First-principles data

- tetragonal LaVO4 (I41/amd): HSE06 calculated Eg (direct) 4.599 eV
- intermetallic Ta3In (P4/mmm, no. 123): r²SCAN mean atomic volume 19 Å3/atom
- TiTeSe2S2 (P-1, no. 2), ε_biax = +3.6% in the (100) plane: r2SCAN+D3(BJ) maximum distance from S to its first-shell neighbors 2.657 Å, strain perpendicular to the (100) plane -1.381 %
- HfZrTiS6 (hafnium zirconium titanium sulfide) (Cm, no. 8), uniaxial strain ∥ [010]: +1.2%: rVV10 mean atomic volume 22 Å3/atom
- TiNH (F-43m), +3% shear strain between [001] and [110]: PBEsol strain energy -0.736 meV atom⁻¹, shear stress 0.709 GPa
- intermetallic MnPt2Ni2 (C2/m, no. 12): SevenNet-0 (machine-learned potential) mean atomic volume 14 Å3/atom
- SnCd2Te3 (Pmn21): SCAN+rVV10 (remark: doubtful: it includes the strain energy of another functional's geometry) ΔEf -0.3 eV/atom
- intermetallic Ti2ZnNi3Al2 (P-4m2, no. 115): PBEsol ρ(300 K) 54 uOhm cm